PBEsol predicts that the lead hafnium selenide PbHf3Se8 (space group Cmmm) (-0.75% uniaxial strain along [010]) has a distance from hafnium to the furthest atom in its first coordination sphere of 2.708 Å and an average Poisson strain of 0.157 %.